First-principles data

Q: What does HSE06 give for P substituting for O (4-fold site) in LaSbO4 (C2/c) (1 in 16) (remark: doubtful)?
A: The calculated largest energy gap near the Fermi level is 1.382 eV.